First-principles data

[HSE06] ScLuLa₄O₉ in Cm, Cl_O defect (site 1 of 9), 1 in 18: theoretical widest gap in the density of states around EF = 3.587 eV, theoretical highest occupied to lowest unoccupied eigenvalue gap = 1.433 eV, net spin magnetic moment per cell = 1 μ_B
[HSE06] (010) Sn₆SSe₅ surface in C2/m, 18.9 Å film: work function = 4.24 eV
[r2SCAN] Sc₂Y₂Sb₃Te in Cmmm: average DOS within approximately ±0.4 eV of the Fermi level = 0.345 states/eV per atom, ΔH_mix relative to Sc₄Sb₃Te (Cmmm) and Y₄Sb₃Te (Cmmm) = 33.16 meV per atom
[r2SCAN+rVV10] CuSr in P6₃/mmc, Pd_Cu defect (site 2 of 2), 1 in 16: average DOS within approximately ±0.4 eV of the Fermi level = 0.549 states/eV per atom
[optB88-vdW] (100) AlRuZr surface in Cmcm, 8.2 Å film: work function = 4.08 eV
[r2SCAN] cubic double perovskite NbCrSr₂O₆ (remark: not the ground state): ΔEf = -3.12 eV/atom
[r2SCAN] GaRuMg₂ in P6₃/mmc, Ag_Ru defect, 1 in 8 (remark: doubtful): substitution energy = 0.21 eV
[r2SCAN+D4] Zn₈CdMgTe₁₀ in P1, neutral V_Te defect (site 7 of 10), 40-atom cell, from the pure elements (remark: doubtful: it includes the strain energy of another functional's geometry): E_form = 3.50 eV
[HSE06] wurtzite InSb, Cl_Sb defect, 1 in 24 (remark: doubtful): theoretical widest gap in the density of states around EF = 0.334 eV [lab value: undoped InSb (zincblende, F-43m): band gap = 0.17 eV (300 K)]
[r2SCAN+SOC] (110) L21 GaNi₂Zr surface, 8.5 Å film: work function = 3.83 eV
[r2SCAN+D3(BJ)] Ga₃Ba₂Ge in P6/mmm (remark: doubtful: it includes the strain energy of another functional's geometry): ΔH_mix relative to BaGa₂ (P6/mmm) and BaGe₂ (P6/mmm) = -67.11 meV per atom
[LDA] Zn₃MgS₃Te in Pm, neutral V_Zn defect (site 2 of 3), 32-atom cell, from the pure elements (remark: doubtful: it includes the strain energy of another functional's geometry): E_form = 3.20 eV
[HSE12] (100) Ga₂MgGeN₄ surface in I4̄2m, 4.6 Å film: theoretical smallest direct gap = 0.551 eV
[r2SCAN+D3(BJ)] Mo₃TiS₅Se₃ in Cm: a = 25.42 Å, cell length b = 3.248 Å, unit-cell parameter c = 5.667 Å
[LAK] Rb₂TeCl₄I₂ in I4/m: me* = 0.60 m_0
[r2SCAN+D3(BJ)] Bi2Sb4Te9 in P3m1: a = 4.317 Å, unit-cell parameter c = 31.21 Å
[r2SCAN] Al₄Mg₈Ca in C2/m, neutral Mg_Al defect, 26-atom cell, from the pure elements: E_form = 0.25 eV
[PBEsol] TiMgN₂ in R3̄m: theoretical bandgap = 0.29 eV
[HSE06] (001) IrSbTe surface in P2₁3, 12.8 Å film: theoretical smallest direct gap = 0.827 eV
[r2SCAN+D3(BJ)] (010) AuCaSr₂ surface in Pnma, 10.3 Å film: average DOS within approximately ±0.2 eV of the Fermi level = 0.876 states/eV per atom
[MACE-MPA-0 (machine-learned potential)] Zr2BN in Cmcm: ΔEf = -1.28 eV/atom
[r2SCAN] (101) Co₄Rh surface in I4/mmm, 10.1 Å film: surface formation energy = 2.52 J m⁻²
[HSE06] MnBiO4, (110) film, about 8 Å thick (on the ordered crystal's own axes), with S for the outermost O: theoretical bandgap = 0.00 eV
[HSE06] Ir₃Mo₂B₅ in Imm2, neutral V_B defect (site 1 of 3), 50-atom cell: average DOS within approximately ±0.4 eV of the Fermi level = 0.272 states/eV per atom